Simulation summary

compound & functional & remark & result \\
\hline
Ba$_3$Tl electrode on a-ZrO$_2$ & r2SCAN with HSE06 band edges & a learned potential made the glass; doubtful & Schottky barrier height for holes 4.382 eV \\
Cs$_2$TeBr$_6$(100) [Fm$\bar{3}$m]/BaSrTi$_2$O$_6$(110) [I4mm] [perovskite (100)] heterostructure & r2SCAN+rVV10 with HSE06 band edges & - & band offset VBM(Cs$_2$TeBr$_6$) − VBM(BaSrTi$_2$O$_6$) 2.24 eV; band offset CBM(Cs$_2$TeBr$_6$) − CBM(BaSrTi$_2$O$_6$) 1.37 eV \\